First-principles data

Task: estimate the r2SCAN result for tetragonal intermetallic Fe2CoPdPt4 in #99.
Answer: compression modulus 221 GPa

Task: estimate the r2SCAN result for tetragonal intermetallic YPt9Sn2 in #123.
Answer: Y 4d orbital occupancy per atom 2.2, normalized first moment of the occupied Y 4d projected density of states about E_F -3.46 eV, Pt 5d orbital occupancy per atom 9.0, normalized first moment of the occupied Pt 5d projected density of states about E_F -3.27 eV, Sn 5s orbital occupancy per atom 1.4 and normalized first moment of the occupied Sn 5s projected density of states about E_F -8.13 eV